amorphous SiO2 terminated by -OSi(CH₃)₃ at 2.1 nm⁻² and -OH at 2.1 nm⁻², etch step (*O)3Si(OSi(CH3)3) + HF(g) + HF(g) → (*O)2SiF(OSi(CH3)3) + *OH + HF(g) (HF breaking the Si-O back bond, with a second HF as the proton's relay), Si center with Si-O distances of 1.60, 1.60, 1.66 and 1.66 Å before reaction, 1.66 Å bond cleaved, 1.45 nm² simulation cell by transition-state theory on RPBE//r2SCAN+rVV10 (remark: r2SCAN+rVV10 missed its lab check on barriers; one patch of a glass that a learned potential made; one site of one small amorphous model; the reference surface relaxed to a lower form) → log₁₀[k(25 °C)/s⁻¹] for reaction from the adsorbed complex -10.8, log₁₀[k(250 °C)/s⁻¹] for reaction from the adsorbed complex -1.5, log₁₀[k(600 °C)/s⁻¹] for reaction from the adsorbed complex 3.4